Calculated properties

monoclinic HfO2 (P21/c), barium replacing hafnium adjacent to niobium replacing hafnium, most stable geometry for each charge state
functional: HSE06 hybrid DFT
remark: the pair may not be bound; the supercell may bias an open shell's anisotropy; not checked against measurements
change in formation energy at a hydrostatic volume change of -1.5% (charge -3, Fermi level at the valence band top): 410 meV
change in formation energy at +2% biaxial strain in the (001) plane (charge -3, Fermi level at the valence band top): -967 meV
change in formation energy at -1% strain under uniaxial stress along [100] (charge -3, Fermi level at the valence band top): 235 meV
change in formation energy at +1% strain under uniaxial stress along [100] (charge -3, Fermi level at the valence band top): -250 meV

wurtzite ZnO (P63mc), Cu on Zn's site next to S on O's site, in its lowest form at each charge
functional: HSE06 hybrid DFT
remark: not checked against measurements
change in formation energy at a hydrostatic volume change of -1.5% (charge +1, Fermi level at the valence band top): 170 meV
change in formation energy at +1% strain under uniaxial stress along [100] in the most favourable orientation (charge +1, Fermi level at the valence band top): -54 meV

CuAu-I ordered As2GaIn, sulfur replacing arsenic adjacent to the gallium vacancy, ordered alloy, lowest-energy configuration for each charge state
functional: HSE06 hybrid DFT
remark: not checked against measurements
change in formation energy at a hydrostatic volume change of -1.5% (charge -1, Fermi level at the valence band top): -93 meV
change in formation energy at a hydrostatic volume change of +1.5% (charge -1, Fermi level at the valence band top): 67 meV
change in formation energy at -2% biaxial strain in the (001) plane (charge -1, Fermi level at the valence band top): -132 meV
change in formation energy at +2% biaxial strain in the (001) plane (charge -1, Fermi level at the valence band top): -4 meV
change in formation energy at -1% strain under uniaxial stress along [100] of the tetragonal cell in the most favourable orientation (charge -1, Fermi level at the valence band top): -70 meV
change in formation energy at +1% strain under uniaxial stress along [100] of the tetragonal cell in the most favourable orientation (charge -1, Fermi level at the valence band top): -31 meV

bcc Fe, substitutional niobium impurity
functional: RPBE
remark: this method missed its lab check
change in formation energy at a hydrostatic volume change of -1.5%: 136 meV
change in formation energy at a hydrostatic volume change of +1.5%: -130 meV
change in formation energy at -2% biaxial strain in the (110) plane: 229 meV
change in formation energy at +2% biaxial strain in the (110) plane: -166 meV
change in formation energy at -1% strain under uniaxial stress along [100]: 28 meV
change in formation energy at +1% strain under uniaxial stress along [100]: -26 meV